DFT results

According to r²SCAN, a Ga atom (bonded to 4 O; 2.88 Å from the defect) at an O vacancy (charge +2; the missing O was bonded to 2 In, 1 Ga and 1 Zn; nearest metals In at 2.4 Å, In at 2.5 Å, Zn at 2.5 Å, Ga at 2.9 Å and Ga at 3.4 Å) in amorphous phase of InGaZnO4 (3 K/ps quench) (remark: such values missed their lab check; a learned potential made the glass) has a ⁷¹Ga C_Q of 22.0 MHz and an EFG asymmetry parameter η of 0.72.
At the rev-vdW-DF2 level, the band of the Si-H stretch of SiH3 bonded to Si (the lower in wavenumber of 2 such; one mode per cell) at the reacting site after the step Si2H6(g) → Si2H5* + H* (at the two atoms of one dimer (bare Si and bare C)) on clean, 2×1-reconstructed (001) face of silicon (cell covering 2.4 square nanometres) (remark: the product may have lower forms) shows a mean internuclear distance r of the bonds taking part in the stretch of 1.513 Å.
At the BEEF-vdW on rescaled rev-vdW-DF2 geometries level, interstitial S in the subsurface of Al/Ni-terminated NiAl(110) (most stable subsurface site at depths of 2.15 to 4.3 Å, 1.4 S per nm²) (remark: the same calculation in rev-vdW-DF2 missed its lab check on pure metals; a whole plane shifted sideways, so it may depend on the slab's size; metastable, as a structure with a displaced host atom lies lower) shows a sulfur absorption energy from H2S gas with release of H2 gas (positive = endothermic) of 3.28 eV and an energy relative to adsorbed S of 4.80 eV.
According to RPBE//rev-vdW-DF2, Al(C2H5)3F(a) → Al(C2H5)3(a) + F(a) on IrAl(110)-Al/Ir (remark: this method puts whole depositions too far uphill; a bond is so stretched that an adsorbate may be little more than its pieces) has a ΔE_rxn (species adsorbed separately) of 0.18 eV.
At the r²SCAN level, oxygen vacancy (V_O) close to the interface between amorphous SiO2 and amorphous InGaZnO4 (model 2) (2.3 Å into the amorphous InGaZnO4 from interface 1, total charge +2, reaction: H in the O vacancy + H on a nearby anion → the vacancy + H2) (remark: one path at one site in one model; an end point may not be fully relaxed; may include a change elsewhere in the stack; the reactants have a lower arrangement; not checked against measurements) shows an activation barrier in the forward direction of 0.95 eV.
According to harmonic transition-state theory on r2SCAN+rVV10//rev-vdW-DF2, the reaction SiCl* → Cl* + Si* on Ru(0001) (remark: the same calculation in rev-vdW-DF2 missed its lab check on barriers) has a log10 of the forward rate coefficient in s⁻¹ at 200 °C of 7.3, a log10 of the forward rate coefficient in s⁻¹ at 300 °C of 8.2, a log10 of the forward rate coefficient in s⁻¹ at 400 °C of 8.9 and a log10 of the reverse rate coefficient in s⁻¹ per surface site at 300 °C, for unit coverages of the reacting species of 5.1.
According to rev-vdW-DF2, In_Sn defect in a free-standing SnO monolayer (remark: such values missed their lab check) has an E(+/0) - E_VBM of 0.24 eV, an E_CBM - E(+/0) of 2.81 eV, an ε(+1/0) − E_vac of -5.35 eV, an E(0/−) - E_VBM of 1.21 eV, an E_CBM - E(0/−) of 1.84 eV and an ε(0/-1) − E_vac of -4.37 eV.
At the r²SCAN level, a carbon dopant on an oxygen site in C-type yttrium oxide (remark: the spin is unsure) shows a number of unpaired electrons in the +4 charge state of 0.0, a number of unpaired electrons in the +3 charge state of 1, a number of unpaired electrons in the +2 charge state of 2, a number of unpaired electrons in the 0 charge state of 2, a number of unpaired electrons in the -1 charge state of 1 and a number of unpaired electrons in the -2 charge state of 0.0.
According to rev-vdW-DF2, the surface reaction CH2CN_ads → CHCN_ads + H_ads on single-crystal Ni(111) (remark: not checked against measurements) has a ΔE_rxn (species adsorbed separately) of 0.12 eV.
At the rev-vdW-DF2 level, benzene adsorbed on bare θ-TaN(0001), ending in Ta (non-dissociative adsorption, θ = 1.12 nm⁻²) (remark: the same calculation in r2SCAN+rVV10 missed its lab check; the surface is metastable, as it has a lower form) shows a binding energy to the surface (negative if bound) of -3.22 eV.
According to B3LYP-D4/C-PCM, the first intermediate in the aqueous cleavage of the Si-N bond of Si(NH2)(OH)2-N(SiH3)2 (a cluster model of silicon nitride) by HF with H3O⁺ (3 further explicit waters, etchant at 1 mol/L, its parts already together, associative path; at this point: adduct) has a Si–N(leaving group) distance of 1.737 Å, a d(Si–F) of the new bond of 1.742 Å and a bond angle between the newly attached and departing groups of 94 °.
According to HSE06 on r2SCAN+rVV10 geometries, Ga-substituted Al0.75Sc0.25N in the layered hexagonal phase, kept flat, with Ga at 16.7% cation-site occupancy (film constrained in plane to the (0001) net of the wurtzite phase, equibiaxial strain +1%, alloy modeled by one Al28Sc12Ga8N48 SQS) (remark: this method missed its lab check) has a calculated band gap (counting any defect levels) of 3.01 eV.